First-principles data

(V_O + H) near the interface of amorphous SiO$_2$ with overlying monoclinic HfO$_2$(001), distance to interface 2 = 0.5 Å, in m-HfO$_2$ / TASK (remark: one site in one model; the passivant doesn't stay bonded at the defect; includes a wider rearrangement of the stack; its depth differs with its charge; the same calculation in HSE06 missed its lab check) / transition level above valence band of monoclinic HfO2 (+3/+1) 2.10 eV